DFT results

crystal & symmetry & case & theory & remark & result \\
\hline
tetragonal Ge2Ni2Sr & No. 139 & (101) face, 15.3 Å film & rVV10 & - & density of states within about 0.2 eV of the Fermi energy 0.544 states/eV per atom \\
InSn3 & I4/mmm & (100) surface, 9.3 Å film & GGA-PBEsol & - & density of states within about 0.2 eV of the Fermi energy 0.563 states/eV per atom \\
trigonal Ir3Mg2Sb & No. 164 & (10-10) face, 15.3 Å film & r²SCAN & - & density of states within about 0.2 eV of the Fermi energy 0.351 states/eV per atom \\
tetragonal Pd4Pt5Rh & No. 123 & (110) face, 5.8 Å film & r2SCAN+SOC & - & density of states within about 0.2 eV of the Fermi energy 1.538 states/eV per atom \\
Ge4IrPt & - & (110) surface slab, about 8 Å thick & GGA-PBEsol & doubtful & density of states within about 0.2 eV of the Fermi energy 0.445 states/eV per atom \\
Hf2TaSe6 & R-3 & sheet, 2 layers & HSEsol & - & density of states within about 0.2 eV of the Fermi energy 0.343 states/eV per atom \\
trigonal Ag2Mg3Rh & No. 164 & (10-10) face, 3.9 Å film & mTASK & - & density of states within about 0.2 eV of the Fermi energy 0.325 states/eV per atom \\
monoclinic BaLa5Sb6 & No. 12 & (010) face, 13.9 Å film & HSEsol & - & density of states within about 0.2 eV of the Fermi energy 0.295 states/eV per atom \\
tetragonal AlNb5W4 & No. 123 & (101) face, 6.4 Å film & GGA-PBEsol & - & density of states within about 0.2 eV of the Fermi energy 1.100 states/eV per atom \\
monoclinic Al3Si2Y2 & No. 12 & - & GGA-PBEsol & - & density of states within about 0.2 eV of the Fermi energy 0.294 states/eV per atom \\
tetragonal CoGe2Ti2 & No. 127 & - & HSE & - & density of states within about 0.2 eV of the Fermi energy 0.341 states/eV per atom \\
tetragonal Co2GePSr & No. 107 & (100) face, 3.8 Å film & GGA-PBEsol & - & density of states within about 0.2 eV of the Fermi energy 0.757 states/eV per atom \\
tetragonal NbPd2 & No. 139 & (100) face, 10.0 Å film & r²SCAN & - & density of states within about 0.2 eV of the Fermi energy 1.079 states/eV per atom \\
rhombohedral C2Hf3 & No. 166 & (11-20) face, 6.5 Å film & r²SCAN & - & density of states within about 0.2 eV of the Fermi energy 0.632 states/eV per atom \\
Ta4ZnGaC2 & P-6m2 & (11-20) surface, 7.7 Å film & GGA-PBEsol & - & density of states within about 0.2 eV of the Fermi energy 0.537 states/eV per atom \\
tetragonal Mo5Ta3 & No. 139 & (100) face, 9.0 Å film & r²SCAN & - & density of states within about 0.2 eV of the Fermi energy 0.733 states/eV per atom \\
Rh3Ti & - & (111) surface slab, about 13 Å thick & rVV10 & - & density of states within about 0.2 eV of the Fermi energy 1.020 states/eV per atom \\
Sc3PdGe3 & C2/m & (001) surface, 12.3 Å film & r²SCAN & - & density of states within about 0.2 eV of the Fermi energy 0.673 states/eV per atom \\
tetragonal Fe2NbV & No. 123 & (110) face, 5.9 Å film & LDA & doubtful & density of states within about 0.2 eV of the Fermi energy 1.117 states/eV per atom; spin polarisation near the Fermi level -33.06 %; largest single-site spin moment (m_max) 0.986 μ_B \\
tetragonal Mo2NbTa3 & No. 123 & (110) face, 9.1 Å film & r²SCAN & - & density of states within about 0.2 eV of the Fermi energy 0.930 states/eV per atom \\
cubic AsPdRu & No. 216 & (110) face, 10.1 Å film & HSEsol+SOC & - & density of states within about 0.2 eV of the Fermi energy 0.419 states/eV per atom \\
tetragonal AsCu2SbSr & No. 129 & (100) face, 4.4 Å film & r2SCAN+SOC & - & density of states within about 0.2 eV of the Fermi energy 0.434 states/eV per atom \\
tetragonal CrHfN & No. 129 & (100) face, 9.3 Å film & MS1 & doubtful & density of states within about 0.2 eV of the Fermi energy 0.346 states/eV per atom; spin polarisation near the Fermi level 13.75 %; largest single-site spin moment (m_max) 2.504 μ_B \\
rhombohedral InOSc & No. 166 & (11-20) face, 10.3 Å film & HSE & - & density of states within about 0.2 eV of the Fermi energy 0.246 states/eV per atom \\
Au5Cu6Zn & Immm & (001) surface, 5.9 Å film & AM05 & doubtful & density of states within about 0.2 eV of the Fermi energy 0.352 states/eV per atom \\
tetragonal Ag3AlAu4 & No. 123 & (110) face, 4.2 Å film & GGA-PBEsol & doubtful & density of states within about 0.2 eV of the Fermi energy 0.385 states/eV per atom \\
cubic Ir2ZnZr & No. 225 & - & HSE & - & density of states within about 0.2 eV of the Fermi energy 0.058 states/eV per atom \\
rhombohedral C3NTi3V & No. 160 & (11-20) face, 4.5 Å film & MS-B86bl & - & density of states within about 0.2 eV of the Fermi energy 0.405 states/eV per atom \\
hexagonal BIr & No. 187 & - & r2SCAN+SOC & - & density of states within about 0.2 eV of the Fermi energy 0.364 states/eV per atom; average vF 4.217 10⁵ m/s \\
orthorhombic AgCu3 & No. 74 & (110) face, 7.9 Å film & optPBE-vdW & - & density of states within about 0.2 eV of the Fermi energy 0.319 states/eV per atom \\
MgPtAgGa & F-43m & (110) surface, 4.5 Å film & GGA-PBEsol & doubtful & density of states within about 0.2 eV of the Fermi energy 0.583 states/eV per atom \\
Zr2ZnAl & I4/mmm & (100) surface, 8.6 Å film & GGA-PBEsol & - & density of states within about 0.2 eV of the Fermi energy 0.894 states/eV per atom \\